1. gaseous ScCl3(CO), name: carbonyltrichloroscandium: binary-encounter-Bethe (BEB) theory on Hartree-Fock orbitals with an ωB97M-V threshold (remark: not checked against measurements; Hartree-Fock's electronic state may differ from DFT's) total electron-impact ionization cross section at 12 eV 0.0694 Å², total electron-impact ionization cross section at 15 eV 1.60 Å², total electron-impact ionization cross section at 20 eV 5.02 Å², total electron-impact ionization cross section at 30 eV 9.70 Å², total electron-impact ionization cross section at 50 eV 13.6 Å², total electron-impact ionization cross section at 70 eV 14.4 Å²
2. InGaZnO4 in a low-density amorphous state at 4.75 g/cm³, In atom (neighbours O at 2.09, 2.14 and 2.31 Å; nearest metal Ga at 3.15 Å; 3.17 Å from the defect) with the most spin in its sphere at an O vacancy holding one H (charge 0; as H on metal; the missing O was bonded to 2 In and 1 Ga; nearest metals Ga at 1.6 Å, In at 2.3 Å, In at 3.2 Å, Ga at 3.3 Å and In at 3.6 Å): r²SCAN (remark: not checked against measurements; a learned potential made the glass; this method's Ga and In couplings were 30 to 70% too small in two measured radicals; the isotropic part lacks core polarization; this form is never the stable one in HSE06) a_iso(¹¹⁵In) 7816 MHz, ¹¹⁵In A-tensor principal value (smallest by absolute value) 7747 MHz, ¹¹⁵In hyperfine interaction along the principal axis of second-strongest coupling 7751 MHz, largest-magnitude principal value of the ¹¹⁵In hyperfine tensor 7950 MHz